DFT results

Formula, Case, Theory, Remark, Result
"Si(100)-(2×1), with one OH and one H on each dimer, and every OH on the same side of the row", "reaction O-H* + AlMe3 → O-AlMe2* + CH4 (first ligand exchange), 1.18 nm² cell", r²SCAN+rVV10, "its k-points omit Γ, so the gap may be too wide", "highest occupied level of the slab (before the step, relative to vacuum) -4.94 eV; lowest unoccupied level of the slab (before the step, relative to vacuum) -3.39 eV; highest occupied level of the slab (after the step, with any gaseous product gone, relative to vacuum) -5.26 eV"
"hydroxylated rutile SnO2(110), with 4.7 terminal OH and 4.7 bridging OH per nm²", "full inhibitor layer of butanethiol (bound by BuSH + OH* → C4H9S* + H2O), supercell area 1.29 nm², surface density 3.1 molecules per nm²", r²SCAN+rVV10, this layer may not form, highest occupied level of the slab (relative to vacuum) -5.37 eV; lowest unoccupied level of the slab (relative to vacuum) -4.64 eV
"hydroxylated monoclinic HfO2(001), with 7.6 bridging OH per nm², after adsorbing 5.7 HF per nm²", 1.05 nm² cell, r²SCAN+rVV10, "a rebuilt layer, which a real surface needn't reach", highest occupied level of the slab (relative to vacuum) -6.81 eV; lowest unoccupied level of the slab (relative to vacuum) -2.09 eV
α-cristobalite SiO2(101) at a single-silanol coverage of 4.9 groups/nm², "etch step (*NH)(*O)2SiF + HF(g) + NH3(g) → (*NH)(*O)SiF2 + *OH + NH3(g) (HF breaking the Si-O back bond, with NH3 as the proton's relay; NH in place of one of the site's O neighbours), computational cell spanning 1.63 nm² in the surface plane", r²SCAN+rVV10, -, "highest occupied level of the slab (before the step, relative to vacuum) -7.45 eV; lowest unoccupied level of the slab (before the step, relative to vacuum) -1.46 eV; highest occupied level of the slab (after the step, with any gaseous product gone, relative to vacuum) -7.36 eV; lowest unoccupied level of the slab (after the step, with any gaseous product gone, relative to vacuum) -1.51 eV"
strained H:Si(001)-2×1 (ε∥ = −3.0%), "neutral Pb atom on Si's site, calculated in a cell of 2.22 square nanometers", r²SCAN+rVV10, "its k-points omit Γ, so the gap may be too wide", "highest occupied level of the slab (with Pb in the top atomic layer, relative to vacuum) -4.88 eV; lowest unoccupied level of the slab (with Pb in the top atomic layer, relative to vacuum) -3.75 eV; highest occupied level of the slab (with Pb in the second atomic layer, relative to vacuum) -4.87 eV; lowest unoccupied level of the slab (with Pb in the second atomic layer, relative to vacuum) -3.74 eV"
"Si0.5Ge0.5(100), with OH on each dimer's Si and H on its Ge, on alternate sides of the row", "etch step (*Ge)(*GeH)(*Si)Si(OH) + HF(g) + H2O(g) → (*Ge)(*GeH)SiF(OH) + *SiH + H2O(g) (HF breaking the Si-Si back bond, with H2O as the proton's relay), at the Si that starts bonded to O at 1.66, Si at 2.36, Ge at 2.40 and Ge at 2.47 Å, whose 2.36 Å bond breaks, 1.22 nm² cell", r²SCAN+rVV10, "its k-points omit Γ, so the gap may be too wide; one random arrangement of the alloy; other bonds change too", "highest occupied level of the slab (after the step, with any gaseous product gone, relative to vacuum) -4.84 eV; lowest unoccupied level of the slab (after the step, with any gaseous product gone, relative to vacuum) -3.17 eV"
(2×1) Ge(100) with one hydrogen atom chemisorbed on each atom of the surface dimers, "etch step (*Ge)GeF3 + HF(g) + HF(g) → *GeH + GeF4(g) + HF(g) (HF breaking the last Ge-Ge back bond, with a second HF as the proton's relay; once the site has reacted with 2 HF), computational cell spanning 1.28 nm² in the surface plane", r²SCAN+rVV10, "its k-points omit Γ, so the gap may be too wide; may include the relief of strain in an etched pit; other bonds change too", "highest occupied level of the slab (after the step, with any gaseous product gone, relative to vacuum) -4.80 eV; lowest unoccupied level of the slab (after the step, with any gaseous product gone, relative to vacuum) -3.44 eV"
amorphous AlOF, "on a reconstructed surface, cell area 1.39 nm²", r²SCAN+rVV10, one site of one small amorphous model, highest occupied level of the slab (relative to vacuum) -8.21 eV; lowest unoccupied level of the slab (relative to vacuum) -3.55 eV
initially clean α-Al2O3(0001) surface with 2.9 O atoms per nm² each replaced by 2 F, simulation cell with a 1.37 nm² cross-section parallel to the surface, HSE06//r²SCAN+rVV10, -, highest occupied level of the slab (relative to vacuum) -8.25 eV; lowest unoccupied level of the slab (relative to vacuum) -2.09 eV
β-Si3N4(0001) with 6.0 NH2 and 6.0 NH per nm², "etch step (*N)2(*NH)SnF + HF(g) + H2O(g) → (*N)2SnF2···*NH2 + H2O(g) (HF adding across the Sn-N back bond (to *NH), with H2O as the proton's relay; Sn in place of the reacting Si atom), 1.50 nm² cell", r²SCAN+rVV10, -, "highest occupied level of the slab (before the step, relative to vacuum) -4.54 eV; lowest unoccupied level of the slab (before the step, relative to vacuum) -0.92 eV; change in the cell's outward dipole (at the transition state, from the surface before the step) -0.18 e Å"
clean (101) surface of anatase TiO2 with 0.9 O nm⁻² exchanged for Br at a ratio of 2 Br per O, simulation cell with a 1.16 nm² cross-section parallel to the surface, r²SCAN+rVV10, -, highest occupied level of the slab (relative to vacuum) -7.31 eV; lowest unoccupied level of the slab (relative to vacuum) -5.46 eV
"non-crystalline Si2N2O with functional groups at areal densities of 1.7 nm⁻² (NH2), 3.4 nm⁻² (OH) and 3.4 nm⁻² (NH)", "etch step (*NH)(*O)SiF2 + H2O(g) → (*O)SiF2(OH) + *NH2 (H2O breaking the Si-N back bond; once the site has reacted with 1 HF), at the Si that starts bonded to F at 1.58, F at 1.60, O at 1.62 and N at 1.68 Å, whose 1.68 Å bond breaks, 1.18 nm² cell", r²SCAN+rVV10, "one patch of a glass that a learned potential made; one site of one small amorphous model; the surface is metastable, as it has a lower form", "highest occupied level of the slab (before the step, relative to vacuum) -5.50 eV; lowest unoccupied level of the slab (before the step, relative to vacuum) -1.10 eV"
"4H-SiC(0001), with one H on each top Si atom", "etch step F2(g) → F (on the site's neighbour H) + F (on the site's own Si), with the surface's Si-H parted, which frees HF (the first reaction of F2 near the Si-C back bond of (*C)3SiH), 0.98 nm² cell", r²SCAN+rVV10, on the hexagonally stacked one of this polytype's two terraces, "highest occupied level of the slab (before the step, relative to vacuum) -6.13 eV; lowest unoccupied level of the slab (before the step, relative to vacuum) -3.29 eV; change in the cell's outward dipole (with the products adsorbed, from the surface before the step) -0.38 e Å"
bare a-InGaZnO4, simulation cell with a 1.16 nm² cross-section parallel to the surface, r²SCAN+rVV10, one patch of a glass that a learned potential made, highest occupied level of the slab (relative to vacuum) -7.22 eV; lowest unoccupied level of the slab (relative to vacuum) -5.30 eV
"initially bare bixbyite In2O3(111), after replacing 3.4 O per nm² by 2 Cl each", 1.78 nm² cell, HSE06//r²SCAN+rVV10, "a rebuilt layer, which a real surface needn't reach", highest occupied level of the slab (relative to vacuum) -7.99 eV; lowest unoccupied level of the slab (relative to vacuum) -5.48 eV
a-Ta2O5 with a surface OH coverage of 4.7 per nm², "full inhibitor layer of pyridine (bound by pyridine → pyridine*), supercell area 1.27 nm², surface density 1.6 molecules per nm²", r²SCAN+rVV10, one more molecule would fit; one patch of a glass that a learned potential made; the slab has a lower form, highest occupied level of the slab (relative to vacuum) -5.84 eV; lowest unoccupied level of the slab (relative to vacuum) -2.39 eV
clean MgO(100) surface, "etch step SOCl2(g) → Cl (on 1 Mg) + SOCl (on 2 Mg and 1 O) (SOCl2 breaking its S-Cl bond), computational cell spanning 1.41 nm² in the surface plane", r²SCAN+rVV10, -, "highest occupied level of the slab (before the step, relative to vacuum) -5.46 eV; lowest unoccupied level of the slab (before the step, relative to vacuum) -1.39 eV; change in the cell's outward dipole (at the transition state, from the surface before the step) -1.07 e Å"
MoS2 monolayer after replacement of 2.9 S/nm² with 2 O per S, simulation cell with a 1.40 nm² cross-section parallel to the surface, HSE06//r²SCAN+rVV10, "a rebuilt layer, which a real surface needn't reach; this coverage is unstable against its neighbours, or a lower structure was missed", highest occupied level of the slab (relative to vacuum) -6.23 eV; lowest unoccupied level of the slab (relative to vacuum) -5.46 eV
"H-covered diamond(100) at 11.9 H atoms/nm², starting from the clean (2×1) symmetric-dimer surface", simulation cell with a 1.01 nm² cross-section parallel to the surface, r²SCAN+rVV10, r2SCAN+rVV10's magnetism here may be an artefact; this method missed its lab check on level shifts, highest occupied level of the slab (relative to vacuum) -4.71 eV; lowest unoccupied level of the slab (relative to vacuum) -2.22 eV
AlN(10-10) with coadsorbed OH (one on each surface Al) and H (one on each surface N), "etch step *Al + *OH + HBr(g) → *Al-Br + H2O(g) (HBr turning OH into H2O), computational cell spanning 0.93 nm² in the surface plane", r²SCAN+rVV10, "the surface is metastable, as it has a lower form", "highest occupied level of the slab (before the step, relative to vacuum) -6.95 eV; lowest unoccupied level of the slab (before the step, relative to vacuum) -1.85 eV; highest occupied level of the slab (after the step, with any gaseous product gone, relative to vacuum) -7.26 eV; lowest unoccupied level of the slab (after the step, with any gaseous product gone, relative to vacuum) -2.18 eV"
"initially bare NiO(100), after replacing 2.9 O per nm² by 2 Cl each", 1.38 nm² cell, r²SCAN+rVV10, "a rebuilt layer, which a real surface needn't reach", highest occupied level of the slab (relative to vacuum) -6.26 eV; lowest unoccupied level of the slab (relative to vacuum) -5.46 eV